{"formula": "Ba5BiSbO2", "sg": "Cm", "xc": "HSE06", "mean Bi–neighbor distance (8 nearest neighbors) [angstrom]": 3.702, "mean Sb–neighbor distance (8 nearest neighbors) [angstrom]": 3.658}
{"formula": "Bi3SbV4O16", "sg": "P2", "xc": "HSE06", "mean Bi–neighbor distance (8 nearest neighbors) [angstrom]": 2.485, "mean Sb–neighbor distance (8 nearest neighbors) [angstrom]": 2.494}